DFT results

Calculations on Zr2HfSSe3Te2 in Cm with r2SCAN+D3(BJ) yield an energy of mixing from Hf3SSe3Te2 and Zr3SSe3Te2 in the Cm structure of -4.217 meV/atom.